[r2SCAN+rVV10] tetragonal In3CuCo4 (P4/mmm, #123): formation energy from the elements = 0.22 eV per atom
[DFT-HSE06] Cs2NiF4 (I4/mmm): VRH shear modulus G = 15.40 GPa, Young's modulus (Voigt–Reuss–Hill average) = 39.38 GPa, maximum atom-resolved spin moment = 1.788 μ_B, Poisson's ratio (Hill) = 0.279, longitudinal acoustic velocity (polycrystalline average) = 3.166 km s⁻¹, vt (polycrystal) = 1.754 km s⁻¹
[MACE-MPA-0 (machine-learned potential)] rhombohedral Al2Ga5P3Sb4 (R3m, #160): C44 = 26.40 GPa, Poisson's ratio (Hill) = 0.290, Vickers hardness (empirical model) = 4.355 GPa, longitudinal acoustic velocity (polycrystalline average) = 4.640 km s⁻¹, vt (polycrystal) = 2.521 km s⁻¹, Debye characteristic temperature from elastic data = 283.8 K
[optB88-vdW] orthorhombic ordered Ti0.75Hf0.25C (Cmmm, #65), -3% biaxial strain in the (001) plane: density of states N(E) averaged over approximately EF ± 0.2 eV = 0.147 states/eV per atom
[DFT-PBEsol] rhombohedral ZnHg2PbTe4 (R3m, #160): density of states N(E) averaged over approximately EF ± 0.2 eV = 0.366 states/eV per atom
[DFT-PBEsol] tetragonal Pt4ErSr2Si3 (P-4m2, #115), -2% biaxial strain in the (001) plane: strain perpendicular to the (001) plane = 2.467 %
[DFT-r2SCAN] orthorhombic NiScO3 (Pnma, #62): maximum atom-resolved spin moment = 0.919 μ_B
[HSE06+D3] TiSn2S3Se3 (R3), +1% uniaxial strain along [11-20]: theoretical band-gap energy = 0.72 eV
[DFT-r2SCAN] Ni: C12 = 170.8 GPa, C44 = 143.4 GPa, maximum atom-resolved spin moment = 0.759 μ_B, Poisson's ratio (Hill) = 0.290, longitudinal acoustic velocity (polycrystalline average) = 6.198 km s⁻¹, vt (polycrystal) = 3.373 km s⁻¹; vs experiment: C12 = 147.3 GPa (cubic, single crystal, 298 K), C44 = 124.7 GPa (fcc), ordered moment = 0.6 μB (fcc, for Ni, 0 K, neutron diffraction), Poisson's ratio = 0.312 (293 K, unmagnetised, soft), longitudinal speed of sound = 5.63 km/s (293 K, isotropic solid), transverse speed of sound = 2929 m/s (293 K, unmagnetized, soft)
[PET-OMat-S (machine-learned potential)] cubic RhAgCs2Cl6 (Fm-3m, #225): cell volume per atom = 27.5 Å³/atom
[MACE-MPA-0 (machine-learned potential)] tetragonal Al5Ni2Nb (I4/mmm, #139): B0 = 150 GPa
[DFT-PBEsol] cubic AgTi3 (Pm-3m, #221): lowest optical-branch frequency at the BZ center (negative for an imaginary mode) = 155.5 cm^-1